Within r2SCAN+D3(BJ)-ATM, orthorhombic Ba4Cl5Sb [Immm, No. 71] is found to have a formation energy of -2.54 eV/atom. orthorhombic Ba2GeS4 [Ama2, No. 40] was studied in r²SCAN, where its formation energy equals -1.70 eV/atom. Within GAM, tetragonal Al3Au4Zn [P4/mmm, No. 123] is found to have a formation energy of -0.09 eV/atom. Within r2SCAN+SOC, rhombohedral Al2In3P2Sb3 [R3m, No. 160] is found to have a formation energy of -0.26 eV/atom. Within TM, tetragonal AuNbTa2 [P4/mmm, No. 123] is found to have a formation energy of -0.04 eV/atom. Within BEEF-vdW, tetragonal Ba4Zn [I4/m, No. 87] is found to have a formation energy of -0.10 eV/atom. Within HSE, Ca2La4Ge2ON [I4/mmm] is found to have a formation energy of -1.23 eV/atom. Within SevenNet-0+D3(BJ) (machine-learned potential), trigonal HgMg2MnTe4 [P3m1, No. 156] (remark: not the ground state) is found to have a formation energy of -0.44 eV/atom. trigonal Ag2BaCaP2 [P-3m1, No. 164] was studied in r2SCAN+D3(BJ) (remark: doubtful: it includes the strain energy of another functional's geometry), where its formation energy equals -0.87 eV/atom. tetragonal AsHNa2 [I4mm, No. 107] was studied in DFT-LDA, where its formation energy equals -0.36 eV/atom. rhombohedral BaCl6Ir [R-3m, No. 166] was studied in r²SCAN, where its formation energy equals -1.47 eV/atom. Within r²SCAN, cubic AlOY3 [Pm-3m, No. 221] is found to have a formation energy of -1.50 eV/atom. tetragonal Co3Fe2Pt [P4mm, No. 99] was studied in HSE (remark: doubtful: the cell isn't fully relaxed), where its formation energy equals -0.30 eV/atom. tetragonal GePb4S3Se2 [I4mm, No. 107] was studied in PET-MAD-S 1.6 (machine-learned potential), where its formation energy equals -0.57 eV/atom. Within r2SCAN+rVV10, cubic AgCaGaY [F-43m, No. 216] is found to have a formation energy of -0.47 eV/atom. Within HSE, tetragonal CoPb2 [I4/mcm, No. 140] is found to have a formation energy of 0.52 eV/atom.